Q: What does PET-OMAD-S+D3(BJ) (machine-learned potential) give for AgBaBiS3 (#11)?
A: The volume per atom is 24.1 Å³ per atom.

Task: estimate the GGA-PBEsol result for Co2Ni3Si10 (#71).
Answer: volume per atom 12.7 Å³ per atom

Task: estimate the r²SCAN+SOC result for Au2InLu2 (#127).
Answer: volume per atom 22.0 Å³ per atom

Task: estimate the HSE result for CMn3Si (#140) (remark: doubtful).
Answer: volume per atom 11.8 Å³ per atom

Q: What does MACE-MPA-0 (machine-learned potential) give for HfPd2Au6 (C2/m)?
A: The volume per atom is 17.6 Å³ per atom.

Task: estimate the rev-vdW-DF2 result for RuSn8 (#189).
Answer: volume per atom 27.2 Å³ per atom

Task: estimate the HSE result for La2YIn3SeS5 (Cm).
Answer: volume per atom 28.4 Å³ per atom

Task: estimate the r²SCAN result for LaCo2GeN (Cmcm).
Answer: volume per atom 14.6 Å³ per atom

Q: What does GGA-PBEsol give for Ta8V (#139)?
A: The volume per atom is 17.2 Å³ per atom.

Q: What does HSE give for HgSe2Zn (#33)?
A: The volume per atom is 26.1 Å³ per atom.

Q: What does GGA-PBEsol give for Lu6AsS4 (Cmcm)?
A: The volume per atom is 19.9 Å³ per atom.

Task: estimate the r²SCAN result for Cu2Bi2HfO4S2 (Fmmm).
Answer: volume per atom 14.4 Å³ per atom